We ran PBEsol on the band of the bend of SiH bonded to Cl and two Si (the higher in wavenumber of 2 such; one mode per cell) at the reacting site before the step Cl* + H* → HCl(g) (with one atom from each of two neighbouring top atoms that aren't dimerised (SiH-Cl and SiH-H); each site atom also has an outer H) on otherwise H-terminated Si(001)-2×1 (2.4 nm² per periodic cell) (remark: not checked against measurements) and found that its out-of-plane IR intensity per cell is 16 km/mol.
We ran PBEsol on t-phase ZrO2 (P42/nmc) with 12.5% Sm (cation-site basis) and 3.12% compensating O vacancies (O-site basis) (unstressed, disorder represented by a single Zr28Sm4O62 quasirandom cell) (remark: the same calculation in r2SCAN+rVV10 missed its lab check; a more distorted form of the stress-free polar phase is lower) and found that its energy difference from the polar Pca2_1 phase, E − E(Pca2_1) is -51.2 meV per formula unit.
We ran HSE06 on a vacancy on the Si sublattice paired with P replacing Ge in zinc-blende Si0.5Ge0.5 (an ordered alloy, charge -1, spin 1, about C3v symmetry, nucleus: P with 3 Si at 2.30 Å, part of the defect, 3.72 Å from the atom with the most spin) (remark: the ground state is unsure; the isotropic part lacks core polarization) and found that its ³¹P principal hyperfine coupling constant (smallest in magnitude) is -10.7 MHz, its ³¹P principal hyperfine coupling constant (intermediate in magnitude) is -10.8 MHz and its strongest principal phosphorus-31 hyperfine coupling is -10.8 MHz.
We ran harmonic transition-state theory on RPBE//rev-vdW-DF2 on the reaction Mo((CH3)3CN)(NH)* → Mo((CH3)3CNH)N* on Mo/N-terminated β-Mo2N(001) and found that its log10(k_rev/s⁻¹) at 300 °C is -6.5.
We ran B3LYP-D4/C-PCM with no outer waters on [VF7]²⁻(aq) (PBPY-7, singlet) and found that its minimum vanadium-to-fluorine bond distance is 1.798 Å and its length of the longest vanadium–fluorine bond is 1.895 Å.
When a Zn atom (bonded to 4 O; to 5 O without the defect; 2.51 Å from the defect) at an O vacancy (charge +2; the missing O was bonded to 2 In, 1 Ga and 1 Zn; nearest metals In at 2.4 Å, In at 2.5 Å, Zn at 2.5 Å, Ga at 2.9 Å and Ga at 3.4 Å) in melt-quenched amorphous InGaZnO4 (quench rate 3 K/ps) is calculated with r2SCAN (remark: such values missed their lab check; a learned potential made the glass), the ⁶⁷Zn quadrupole coupling C_Q (eQV_zz/h) is 30.9 MHz and the quadrupolar asymmetry parameter ηQ is 0.25.
We ran HSE06 on As replacing O in polar orthorhombic HfO2 [Pca21] (substitutional site 4a, first coordination shell 3 × Hf and 1 × O, average site-to-neighbour distance 2.21 Å) (remark: a charge may not be stable; the host's gap may be too narrow; not checked against measurements) and found that its (+/0) CTL above the VBM is 3.30 eV, its (+/0) CTL below the CBM is 2.77 eV, its (0/-) CTL above the VBM is 3.35 eV and its (0/-) CTL below the CBM is 2.72 eV.
We ran r²SCAN ΔSCF on r²SCAN+rVV10 geometries on an O atom (in O2S; bonded to S) of reacted SO2 (inserted into a surface Si-O bond) on amorphous SiO2 with 4.1 OH per nm² (coverage 0.69 per nm²) (remark: not checked against measurements; one small patch, and a learned potential made the glass; the surface is metastable, as it has a lower form; other products may be lower) and found that its O 1s binding energy shift relative to O bonded to S in gas-phase SO2 is -1.68 eV, its O 1s binding-energy shift excluding final-state relaxation, relative to O bound to S in gaseous SO2 is -0.57 eV and its final-state contribution to the O 1s core-level shift relative to O bonded to S in gas-phase SO2 is -1.11 eV.
We ran r²SCAN+rVV10 on an inhibitor layer of (diethylamino)trimethylsilane (bound by SiMe3(NEt2) → SiC7H18N* + ½ H2) on bare Cu(111) slab (in-plane cell area 1.48 nm²) (remark: this method missed its lab check on layers' densities and losses; this layer may not form) and found that its reaction energy per added molecule from 0 to 0.7 per nm² is -0.14 eV.
We ran PBEsol on Pt on Ir's site in fcc Ir [Fm-3m] (remark: this method missed its lab check) and found that its hydrostatic strain-induced shift in formation energy at ΔV/V = -1.5% is 34 meV, its hydrostatic strain-induced shift in formation energy at ΔV/V = +1.5% is -34 meV, its change in defect formation energy at -2% biaxial strain in the (111) plane is 58 meV, its change in defect formation energy at +2% biaxial strain in the (111) plane is -77 meV, its strain-induced shift in formation energy, uniaxial stress along [100], ε = -1% is 9 meV and its strain-induced shift in formation energy, uniaxial stress along [100], ε = +1% is -11 meV.
We ran HISS + one-dimensional multiphonon theory with HSE06 coupling on an Au substitutional in diamond-cubic Ge (total spin moment of 0 μB in the -1 charge state and 1 μB in the -2 charge state) (remark: the spin is unsure; such values missed their lab check badly, and real capture can be far faster) and found that its electron capture cross section by direct multiphonon emission at room temperature for the defect in charge state -1 is 1.9e-18 cm².
We ran harmonic transition-state theory on optB88-vdW//rev-vdW-DF2 on the reaction CNH* → CN* + H* on Si-terminated PtSi(011) (axes b < a < c) (remark: the same calculation in rev-vdW-DF2 missed its lab check on barriers; the saddle is mainly another motion than the bond's breaking) and found that its log10 of the forward rate coefficient in s⁻¹ at 200 °C is 9.9, its log10 of the forward rate coefficient in s⁻¹ at 300 °C is 10.3, its log10 of the forward rate coefficient in s⁻¹ at 400 °C is 10.5 and its base-10 logarithm of the per-site reverse rate constant in s⁻¹ at 300 °C and unit coverages is 0.2.
We ran transition-state theory on r²SCAN+rVV10 (no better than guessing on published processes) on the initial uptake of bis(cyclopentadienyl)dihydridomolybdenum after the inhibitor acetylacetone (enol) (100 Pa; a layer with a one-molecule gap in each cell wherever it stays) on pristine Mo(110) compared to a-SiO2 with a surface OH density of 4.1 per nm² (precursor pressure at the surface 10 Pa) (remark: this method missed its lab check on sticking probabilities; first steps on ideal surfaces, not a film's selectivity; one patch of a glass that a learned potential made; the limits are for a further step that takes 1 s or no time; the slab has a lower form; this approach missed its lab check on selectivity; uptake on Mo(110) may be too high; uptake on SiO2 may be too high) and found that its lower bound on log10(r_uptake on Mo(110) / r_uptake on SiO2) at 150 °C is -15.5, its lower bound on log10(r_uptake on Mo(110) / r_uptake on SiO2) at 250 °C is -8.8, its log10(uptake rate on Mo(110) / uptake rate on SiO2) at 150 °C, upper limit is -8.0 and its log10(uptake rate on Mo(110) / uptake rate on SiO2) at 250 °C, upper limit is -6.7.
We ran RPBE ΔSCF on r²SCAN+rVV10 geometries on a Cl atom (bonded to Si, and to Ru of the surface; one of 2 alike) of intact adsorbed Si2Cl6 on Ru(0001) (clean surface) (adsorbate coverage of 0.99 per nm²) (remark: its lab check passed, but had no case like this; at best metastable, as a reacted form is lower) and found that its BE(Cl 2p3/2) relative to the Fermi edge with single-line experimental calibration is 200.26 eV.
We ran r²SCAN+SOC on ThCr2Si2-type BaNi2As2 (geometry optimized at the r²SCAN level) and found that its ballistic conductance per unit area across the (001) plane is 0.306 ×10¹⁵ S/m², its ballistic conductance per unit area across the (100) plane is 0.747 ×10¹⁵ S/m², its ballistic conductance per unit area across the (110) plane is 0.745 ×10¹⁵ S/m², its ballistic conductance per unit area across the (101) plane is 0.724 ×10¹⁵ S/m² and its ballistic conductance per unit area across the (111) plane is 0.731 ×10¹⁵ S/m².
When an O atom (of a hydroxyl; neighbours In at 2.24 Å (which has 6 O), In at 2.26 Å (6 O), In at 2.28 Å (3 O); H at 1.005 Å; 1.0 Å from the defect) at interstitial H (charge -1; as a hydroxyl; nearest metals In at 2.6 Å, Zn at 2.7 Å, In at 2.8 Å, Zn at 2.8 Å and Zn at 2.9 Å) in amorphous In-Zn oxide (In:Zn = 1:2) is calculated with HSE06 ΔSCF on r²SCAN geometries (remark: a learned potential made the glass; metals trap two of the electrons, and in HSE06 such forms are almost never as stable as charge +1; includes a lasting rearrangement of the glass; without the cell's charged background, about 0.2 eV higher per unit of positive charge), the ΔEB(O 1s) with respect to the pristine-film O average is 0.77 eV.
When thermal ALD of RuAl on Al-terminated RuAl(100) from Ru(C6H6)(chd), then AlH3(N(CH3)3) (doses: 10 Pa for 2 s then 100 Pa for 10 s, with 5 s purges, chd: 1,3-cyclohexadiene) is calculated with a mean-field microkinetic model on optB88-vdW//rev-vdW-DF2 (worse than guessing on published processes) (remark: this model missed its lab check; growth from the precursor alone may be false; the model has no sink for the precursor's carbon, so any that stays limits growth; some by-products' volatility is assumed; the cycles deposit an excess of the co-reactant's metal, with solid Al4C3 favoured; the co-reactant alone keeps depositing its own metal), the net Al growth per cycle at 200 °C is 6.5 atoms/nm² and the net Ru growth per cycle at 200 °C is 0.016 atoms/nm².
We ran HSE06 on a Si dangling bond (backed by three Si, a centre of the Pb family) near the interface of HfO2/SiO2 on Si(110) (0.8 Å into the Si from interface 1, the upper (110) face of Si against SiO2, Fermi level at the VBM of Si, against H2 molecules) (remark: one site in one model; not checked against measurements) and found that its formation energy relative to the H-passivated site (q = +1) is 0.97 eV, its formation energy relative to the H-passivated site (q = 0) is 1.14 eV and its formation energy relative to the H-passivated site (q = -1) is 2.04 eV.
When wurtzite-type AlN with lanthanum substituted on 33.3% of the cation sites ((0001) layer biaxially strained by -1%, one quasi-random Al32La16N48 structure, one polar domain) is calculated with PBEsol (remark: not checked against measurements), the piezoelectric stress coefficient e33 is 1.11 C/m², the piezoelectric stress coefficient e31 is -0.89 C/m², the piezoelectric stress coefficient e15 is -0.89 C/m² and the effective piezoelectric stress coefficient e31,f of a clamped film is -1.37 C/m².
When the gas-phase dissociative ionization e⁻ + InMe2(NHMe) → InMe2 + NHMe⁺ (rearranged) + 2 e⁻ is calculated with PBE0-D3(BJ)//ωB97X-D3(BJ) (remark: not checked against measurements), the minimum energy thermochemically required for the reaction at 0 K is 8.88 eV.
When Ce-doped m-ZrO2 (P21/c), 6.25 cat% Ce (+2% biaxial strain relative to the polar phase's (111) plane, lowest-energy orientation for this phase, one Zr30Ce2O64 SQS cell) is calculated with r2SCAN (remark: not checked against measurements), the relative energy with respect to the ferroelectric Pca2_1 film is -7.7 meV per formula unit.
We ran r²SCAN-D4/SMD//B3LYP-D4 on Si–O bond cleavage in Si(OSiH3)F2-OSiH3 (SiO2 cluster model) by acetic acid in aqueous solution (with 3 extra explicit water molecules and 1 M etchant, via an associative route) (remark: this method missed its lab check; in ωB97M-V/SMD it lies below a neighboring minimum, so is no barrier from that side) and found that its G(TS1) − G(separated reactants) for Si–O formation at 25 °C is 39.8 kJ/mol.
We ran LAK on r²SCAN geometries on a Ga atom (bonded to 4 O; 2.67 Å from the defect) at interstitial H (charge -1; as a hydroxyl; nearest metals Zn at 2.2 Å, In at 2.4 Å, In at 2.6 Å, Ga at 2.7 Å and Zn at 3.2 Å) in a-In–Ga–Zn–O with cation ratio In:Ga:Zn = 4:1:1 (remark: such values missed their lab check; a learned potential made the glass; the structure isn't a minimum in HSE06; metals trap two of the electrons, and in HSE06 such forms are almost never as stable as charge +1; includes a lasting rearrangement of the glass) and found that its quadrupole interaction constant C_Q of the ⁷¹Ga nucleus is -12.5 MHz.
When an O atom (bonded to 2 Ga and 2 Zn; 2.91 Å from the defect) at interstitial H (charge -1; as a hydroxyl; nearest metals Ga at 2.4 Å, Zn at 2.4 Å, Ga at 2.7 Å, Ga at 2.9 Å and Ga at 2.9 Å) in amorphous Ga-Zn-O with Ga:Zn = 2:1 is calculated with HSE06 on r²SCAN geometries (remark: such values missed their lab check; a learned potential made the glass; metals trap two of the electrons, and in HSE06 such forms are almost never as stable as charge +1; includes a lasting rearrangement of the glass), the ¹⁷O NMR quadrupolar coupling parameter C_Q is -3.70 MHz.